First-principles data

[r²SCAN with spin-orbit coupling] delafossite CuAlO2 (space group R-3m), temperature: 600, doping: 21: m*_cond (n-type, n = 10²¹ cm⁻³, T = 600 K) = 0.97 m_0, maximum n-type power factor at 600 K (τ = 10 fs) = 13.4 μW/(cm K²), best-axis power factor S²σ at optimal electron doping at 600 K for a relaxation time of 10 fs = 28.1 μW/(cm K²), conductivity effective mass m*c at 600 K for a hole concentration of 10²¹ cm⁻³ = 2.34 m_0, maximum p-type power factor at 600 K (τ = 10 fs) = 94.9 μW/(cm K²), p-type PF_max (best axis, 600 K, τ = 10 fs) = 131.1 μW/(cm K²)